First-principles data

Q: What does Boltzmann equation in r2SCAN give for Na2Te (Fm-3m)?
A: The max/min LTC anisotropy at room temperature (DFT-r2SCAN + BTE) is 1.00, the minimum principal component of κph(300 K) from the BTE at the r²SCAN level is 3.87 W m-1 K-1, the mean fractional phonon linewidth ⟨Γ/ω⟩ at room temperature from r²SCAN is 2.2 % and the directionally averaged lattice thermal conductivity κL at room temperature from the r2SCAN phonon BTE is 3.87 W m-1 K-1.

Q: What does Boltzmann equation in r2SCAN give for NiSnO3 (R-3) (remark: without scattering by spins)?
A: The max/min LTC anisotropy at room temperature (DFT-r2SCAN + BTE) is 1.09, the minimum principal component of κph(300 K) from the BTE at the r²SCAN level is 13.16 W m-1 K-1 and the average lattice thermal conductivity at room temperature (r2SCAN) is 13.56 W m-1 K-1.

Task: estimate the Boltzmann equation in r2SCAN result for Cr4GeSe8 (F-43m, no. 216) (remark: without scattering by electrons or spins; metallic, and in good metals electrons carry most of the heat; the lattice part leaves out scattering by electrons, so may be too high).
Answer: max/min LTC anisotropy at room temperature (DFT-r2SCAN + BTE) 1.00, minimum principal component of κph(300 K) from the BTE at the r²SCAN level 7.61 W m-1 K-1 and average lattice thermal conductivity at room temperature (r2SCAN) 7.61 W m-1 K-1

Task: estimate the Boltzmann equation in r2SCAN+rVV10 result for Bi2CaO4 (C2/m, no. 12).
Answer: max/min LTC anisotropy at room temperature (DFT-r2SCAN + BTE) 2.33, minimum principal component of κph(300 K) from the BTE at the r²SCAN level 2.72 W m-1 K-1, r2SCAN+vdW average phonon linewidth-to-frequency ratio at room temperature 3.3 % and directionally averaged lattice thermal conductivity κL at room temperature from the r2SCAN phonon BTE 4.10 W m-1 K-1

Q: What does Boltzmann equation in r2SCAN give for BaMn2As2 (barium manganese arsenide) (P-3m1, no. 164) (remark: without scattering by spins)?
A: The max/min LTC anisotropy at room temperature (DFT-r2SCAN + BTE) is 1.09, the minimum principal component of κph(300 K) from the BTE at the r²SCAN level is 6.50 W m-1 K-1 and the average lattice thermal conductivity at room temperature (r2SCAN) is 6.9 W m-1 K-1.

Task: estimate the Boltzmann equation in r2SCAN+rVV10 result for Al2GaP3 (Cc, no. 9).
Answer: max/min LTC anisotropy at room temperature (DFT-r2SCAN + BTE) 1.14, minimum principal component of κph(300 K) from the BTE at the r²SCAN level 35.30 W m-1 K-1, mean fractional phonon linewidth at room temperature from r²SCAN Boltzmann transport calculations 0.42 % and isotropically averaged lattice contribution to the thermal conductivity at room temperature (vdW-corrected r2SCAN) 37.9 W m-1 K-1

Q: What does Boltzmann equation in r2SCAN+rVV10 give for MgTe3Zn2 (Cc, no. 9)?
A: The max/min LTC anisotropy at room temperature (DFT-r2SCAN + BTE) is 1.12, the minimum principal component of κph(300 K) from the BTE at the r²SCAN level is 11.03 W m-1 K-1, the mean fractional phonon linewidth at room temperature from r²SCAN Boltzmann transport calculations is 1.03 % and the directionally averaged lattice thermal conductivity κL at room temperature from the r2SCAN phonon BTE is 11.58 W m-1 K-1.

Task: estimate the Boltzmann equation in r2SCAN result for Ba3Ir2O9 (R-3c) (remark: without scattering by spins).
Answer: max/min LTC anisotropy at room temperature (DFT-r2SCAN + BTE) 1.04, minimum principal component of κph(300 K) from the BTE at the r²SCAN level 1.96 W m-1 K-1 and average lattice thermal conductivity at room temperature (r2SCAN) 2.01 W m-1 K-1